Calculated properties

At the r2SCAN meta-GGA level, Sr2Ta2O7 (Cmcm, no. 63) shows an energy given off on taking up solid Si of 0.78 eV per Si atom and a mass that the first step takes up as Si of 10.7 %. At the r2SCAN meta-GGA level, Ba3SrNb2O9 (P63/m, no. 176) shows an energy given off on taking up solid Si of 1.65 eV per Si atom and a mass that the first step takes up as Si of 7.1 %. At the r2SCAN meta-GGA level, monoclinic LaTaO4 shows an energy given off on taking up solid Si of 0.76 eV per Si atom and a mass that the first step takes up as Si of 13.5 %. According to r2SCAN meta-GGA, pyrochlore Y2Ti2O7 (remark: the crystal is unstable) has an energy given off on taking up solid Si of 0.68 eV per Si atom.